First-principles data

formula; method; remark; E_sub (Ge replacing Ti, solid Ge and Ti as references) [eV]; energy of segregation from the corresponding site 4.5 Å deep to this site (negative if favorable) [eV]
Ge substituting for one Ti atom at a depth of 2.2 Å in Ti(0001); RPBE on rescaled rev-vdW-DF2 geometries; "the same calculation in rev-vdW-DF2 missed its lab check on pure metals; magnetic, but relaxed without spin"; -1.15; 0.24